DFT results

| Formula | Symmetry | Case | observed | Theory | Remark | Result |
|---|---|---|---|---|---|---|
| Sr2AuCu3Sn4 | P-4m2 | neutral missing Sn atom (site 1 of 3), pure-element reservoirs, 30-atom supercell | - | PET-MAD-S 1.6 (machine-learned potential) | - | formation energy 1.39 eV |
| Pb3Sn2S4Se | I4mm | - | - | r2SCAN | - | volume 26.7 Å³/atom |
| Hf3Nb6Al5Hg | Cmmm | close dopant pair | - | HSE06 | - | density of states within about 0.4 eV of the Fermi level 0.557 states/eV per atom |
| Ba2Sr2S3O | I4/mmm | - | - | MACE-MPA-0+D3(BJ) (machine-learned potential) | - | elastic Debye temperature 281.4 K |
| Cd2SeTe | Cm | As substituting for Te (site 3 of 4), 12.5% As | - | r2SCAN | - | lattice constant a 30.39 Å; lattice constant b 4.419 Å; lattice constant c 7.750 Å; mean distance from the doped site to its 4 nearest neighbours 2.593 Å; change in volume per atom -1.592 % |
| Fe2NiP | I-4 | - | a = 9.04, c = 4.462 Å (rhabdite, Ni3P type, single crystal, natural meteorite crystal, X-ray diffraction) | r2SCAN | - | lattice constant a 8.989 Å; lattice constant c 4.403 Å; density 7.519 g/cm³; mean distance to the nearest neighbour 2.255 Å; shortest distance between two atoms 2.207 Å |
| CaLa2CBi | P4/mmm | - | - | HSE06 | - | formation energy -0.58 eV/atom |
| SrPdF6 | R-3m | - | - | PBEsol | - | shear modulus (Hill average) 19.27 GPa; Young's modulus (Hill average) 52.14 GPa; elastic constant C11 68.15 GPa; elastic constant C12 50.37 GPa; elastic constant C13 42.45 GPa |
| Cd2Zn4S3Se3 | Pmm2 | neutral missing Se atom (site 2 of 3), pure-element reservoirs, 24-atom supercell | - | r2SCAN | - | formation energy 3.76 eV |
| LaLu7Si8O28 | P1 | - | - | HSE06 | doubtful: it includes the strain energy of another functional's geometry | energy of mixing from Lu2Si2O7 and La2Si2O7 in the P43212 structure 9.622 meV/atom |
| Zn5SSe2Te2 | I-4m2 | (100) face, film thickness 8.2 Å | - | r2SCAN | - | ionization energy 5.45 eV |
| Y2CuSe | P21/m | neutral missing Y atom (7-fold site), pure-element reservoirs, 32-atom supercell | - | PET-OMAD-S (machine-learned potential) | - | formation energy 2.69 eV |
| Ir3Si | I4/mcm | Cd substituting for Ir (12-fold site), 4.17% Cd | - | HSE06 | - | density of states within about 0.4 eV of the Fermi level 0.333 states/eV per atom |
| B4 magnesium monosulfide | - | (11-20) face, film thickness 18.1 Å | - | r2SCAN | - | surface energy 0.65 J/m2 |
| NbOCl2Br | C2 | Se replacing Br, 1 in every 6 substituted | - | PBEsol | - | net spin moment of the cell 1 μB; largest spin moment on one atom 0.915 μB |
| CuPt-ordered Ga2PAs | - | (11-20) face, film thickness 3.9 Å | GaP0.5As0.5 (alloy, F-43m): smallest direct gap = 2.04 eV (polycrystal, 1e+17 carriers per cm³, 300 K, electroreflectance) | GLLB-SC | - | calculated smallest direct gap 2.997 eV |
| TaRh5Ga4 | P4/mmm | Cd replacing Ga (site 2 of 2), 1 in every 16 substituted | - | HSE06 | - | density of states within about 0.4 eV of the Fermi level 0.248 states/eV per atom |
| CeRh2Sn2 | P4/nmm | (100) surface, 4.4 Å film | - | PBEsol | - | density of states within about 0.2 eV of the Fermi level 0.991 states/eV per atom; largest spin moment on one atom 0.000 μB |
| Ag2HgGeSe4 | I-42m | - | - | HSE06 | doubtful: it includes the strain energy of another functional's geometry | formation energy -0.30 eV/atom |
| La2PtGe3 | Pmm2 | Lu substituting for La (next to 10 Ge and 2 Pt), 1 in 8 | - | r2SCAN | - | substitution energy 0.92 eV |
| barite-type strontium sulphate | - | (001) face, film thickness 3.4 Å | - | PBEsol | - | electron affinity 2.15 eV |
| Hf6CoP2 | P31m | - | - | HSE06 | - | density of states within about 0.4 eV of the Fermi level 0.452 states/eV per atom |
| RbCuTe3 | C2/c | (001) face, film thickness 3.8 Å | - | r2SCAN | - | ionization energy 5.03 eV |
| CaIrNi | C2/m | - | - | rVV10 | - | density of states within about 0.4 eV of the Fermi level 0.736 states/eV per atom |